Simulation summary

1. Bi3Ni2TaO9 in P21/c: r2SCAN+U density 9.46 g/cm³
2. triclinic MoO(SO<sub>4</sub>) in P-1, triclinic: r2SCAN+U net moment 0.00 μB/atom
3. InAl3As4 in I-42m, (103) surface: r²SCAN surface energy 0.95 J/m2
4. orthorhombic BiCuS<sub>2</sub> in Pnma, orthorhombic, temperature: 600, bands: hse06, carriers: electrons, doping: 19: strained cells' levels (r2SCAN, without spin-orbit coupling) electrons' deformation potential 1.7 eV